Simulation summary

formula	system	theory	remark	distance from the Ni atom to its nearest neighbour, As (charge 0) [Å]	displacement of the Ni atom from the lattice site (charge 0) [Å]
zinc-blende InAs	Ni at the In position (Ni_In)	r2SCAN+rVV10	this charge state isn't settled	2.36	0.08